Computed values

Calculations on CH3NH(ads) → CH2NH(ads) + H(ads) on CoAl(110) with mixed Al/Co termination with harmonic transition-state theory on optB88-vdW//rev-vdW-DF2 (remark: the same calculation in rev-vdW-DF2 missed its lab check on barriers) yield a log10 of the forward rate constant in s⁻¹ at 200 °C of 8.0, a log10 of the forward rate constant in s⁻¹ at 300 °C of 8.8, a log10 of the forward rate constant in s⁻¹ at 400 °C of 9.4 and a log10 of the reverse rate constant in s⁻¹ at 300 °C, per site at unit coverages of 3.9. With r2SCAN + Boltzmann transport, we obtain for MnP-type NiSi(010) with 7.0 H atoms per nm², deposited at random and annealed (mean of 2 samples, 114 Å² surface cell) (remark: this method missed its lab check on pure metals) a diffuse scattering fraction 1 - p (0 for specular scattering) of 0.880, a thickness-normalized surface resistivity contribution, Δρ·t per surface, thick film, current-direction average of 19.09 μΩ cm nm, a resistivity size-effect coefficient per surface, Δρ × t, thick-film limit, transport along [100] of 14.31 μΩ cm nm and a resistivity size-effect coefficient per surface, Δρ × t, thick-film limit, transport along [001] of 23.87 μΩ cm nm. Calculations on a C atom (bonded to 3 H and C; one of 4 alike) of intact adsorbed Hf(NEtMe)4 on adsorbate-free CoSi2(111) cut to expose an intact Si-Co-Si sandwich layer (θ = 0.91 nm⁻²) with RPBE ΔSCF on r2SCAN+rVV10 geometries (remark: its lab check passed, but had no case like this; the hole is probably overscreened in this small cell) yield a binding energy of the C 1s photoemission line (zero at the Fermi level, calibrated using one measured line) of 285.45 eV. Calculations on the gas-phase dissociative electron attachment e⁻ + GaMe2Cl → GaMeCl + CH3⁻ with r2SCAN-D4//ωB97X-D3(BJ) (remark: not checked against measurements) yield an E_th (thermochemical, 0 K) of 3.07 eV. Calculations on gaseous NiCl2(NHMe2) (name: dichloro(dimethylamine)nickel) with binary-encounter-Bethe (BEB) theory on Hartree-Fock orbitals with an ωB97M-V threshold (remark: not checked against measurements; its ionization threshold is unsure; Hartree-Fock's electronic state may differ from DFT's) yield a σ_max (total electron-impact ionization) of 16.3 Å² and an electron energy at the ionization cross section maximum of 78 eV. Calculations on an adatom of Te on free-standing monolayer 2H-MoTe2 with rev-vdW-DF2 (remark: not checked against measurements) yield a charge-neutral formation energy relative to the elemental solid of Te of 1.17 eV, a neutral defect formation energy (Mo-rich) of 1.43 eV and a neutral defect formation energy (Te-rich) of 1.17 eV. With DFT-r2SCAN, we obtain for carbon at a substitutional site in diamond cubic Si (charge 0, Td symmetry, atom: the defect's C, with 4 Si as neighbours) a highest single-atom vibrational wavenumber with all other atoms frozen of 553 cm-1, an Einstein wavenumber along the intermediate principal axis (all other atoms fixed) of 552 cm-1 and an Einstein wavenumber along the softest principal axis (all other atoms fixed) of 547 cm-1. Calculations on the reaction O-H* + O-Zr(NEtMe)3* → (O)2Zr(NEtMe)2* + HNEtMe (later ligand exchange; following O-H* + Zr(NEtMe)4 → O-Zr(NEtMe)3* + HNEtMe; the grafted Zr is bonded to one O of the surface) on amorphous SiO2 with 4.1 OH/nm² (1.45 nm² surface cell) with rev-vdW-DF2//r2SCAN+rVV10 (remark: r2SCAN+rVV10 missed its lab check on barriers; may be largely strain; one patch of a glass that a learned potential made) yield an E_act of 0.18 eV, an E_b,rev referenced to the adsorbed products of 0.85 eV and a maximum uphill energy along the full pathway through desorption, from any state to any later one of 0.60 eV.